According to r2SCAN+rVV10, the etch step (*Si)2(*SiF)SiF + CF3(g) → (*Si)2SiF(CF3) + *SiF• (CF3• breaking the Si-Si dimer bond) on F/Si(100)-(2×1) with F-Si-Si-F dimers (cell area 1.18 nm²) has a length of the new Si-C bond in the product of 1.96 Å.